Computed values

According to transition-state theory on optB88-vdW//r2SCAN+rVV10, the reaction Hf(NMe2)4 → HfC8H24N4(H)* (in which the surface's O-H bond parts, with what it took from the surface in brackets; Hf(NMe2)4 = tetrakis(dimethylamido)hafnium) at a full inhibitor layer of p-toluidine (bound by toluidine + OH* → C7H8N* + H2O; 4.2 per nm²) on amorphous HfO2 with 6.7 OH per nm² (1.19 nm² cell, gas at 10 Pa) (remark: not checked against measurements; a higher saddle may lie on the way; a product has no bond to the surface, and might desorb; one patch of a glass that a learned potential made; other bonds change too; the product can fall back, so it assumes a further step that takes 1 s; with estimated vibrations) has a log10 of the site-normalised net rate (s⁻¹) at 150 °C, parallel reactions not considered of -31.8, a log10 of the site-normalised net rate (s⁻¹) at 250 °C, parallel reactions not considered of -26.8 and a log10 of the site-normalised net rate (s⁻¹) at 350 °C, parallel reactions not considered of -24.0.